First-principles data

C₁₀H₂₀MgO₁₂ [P-1, no. 2], P = 1 GPa by r²SCAN+D3(BJ) (remark: without LO-TO splitting) => highest zone-center phonon frequency 3618 cm-1
La3V2N6 [I4/mmm] by HSE06 hybrid DFT => calculated band gap 0.00 eV
C₅FeO₅ [C2/c, no. 15], -2% isotropic strain within the (001) plane by HISS => calculated band gap 5.45 eV
C₂₆H₂₆S₂ [P-1, no. 2] by r²SCAN+D3(BJ) (remark: doubtful) => mean electron effective mass 3.34 m_e
In₂SnS [I-42d, no. 122], +4.5% biaxial strain parallel to (001), zero out-of-plane strain by WC => energy relative to the unstrained cell 31.45 meV/atom, mean in-plane stress, positive in tension 3.216 GPa
Li₄CdN₂ [C2/m, no. 12], +2.4% isotropic strain within the (0001) plane by r2SCAN meta-GGA => hole mass (harmonic mean over directions) 1.209 m_e, median energy of the optical transitions 4.096 eV, energy relative to the unstrained cell 4.839 meV/atom, mean in-plane stress, positive in tension 3.429 GPa
Ba₂RuN₂ [I4/mmm, no. 139] by r2SCAN meta-GGA => volume 22.7 Å³/atom
CuAgAl₂Te₄ [P1, no. 1], +2% isotropic strain within the (001) plane by DFT (PBEsol) (remark: doubtful: the gap is so narrow that the bands may be crossed or inverted) => calculated smallest direct gap 0.062 eV
Co₂MnAl₄ [I4mm, no. 107] by MACE-MPA-0 (machine-learned potential) (remark: not the ground state; doubtful: it relaxed to a cell whose proportions differ from the given one's by over 8%) => volume 13.3 Å³/atom
Sc₃Ag₃ReSe₈ [R-3m, no. 166] by PET-OMat-S (machine-learned potential) => shear modulus (Hill average) 8.27 GPa, Young's modulus (Hill average) 23.51 GPa, elastic constant C11 81.42 GPa, elastic constant C12 28.31 GPa, elastic constant C13 38.75 GPa, elastic constant C33 70.77 GPa
Zn₄Sn₃SiP₈ [C2, no. 5], +2.4% isotropic strain within the (001) plane by HSE06 hybrid DFT => calculated smallest direct gap 1.686 eV, energy relative to the unstrained cell 12.13 meV/atom, mean in-plane stress, positive in tension 3.715 GPa
CePt2Al2 [P4/nmm] by r²SCAN+SOC (remark: doubtful) => density of states within about 0.2 eV of the Fermi level 0.829 states/eV per atom